## interface model of orthorhombic Hf$_{0.5}$Zr$_{0.5}$O$_2$(100) on a-SiO$_2$, O atom (bonded to 1 Si at 1.61 Å, 1 Zr at 2.17 Å and 1 Hf at 2.49 Å; 2.9 Å from the defect's centre; 0.2 Å into the amorphous SiO2 from the interface) at an O vacancy with added Cl (charge 0; spin moment 1 μB; 0.6 Å into the orthorhombic Hf0.5Zr0.5O2 from the interface) in a stack
r2SCAN ΔSCF on HSE06 geometries results
remark: atoms' shifts narrowly missed their lab check; one small model of the interface; the alloy is an ordered stand-in; the mean of any spin-split line
O 1s BE shift vs. the same atom without the defect: -0.25 eV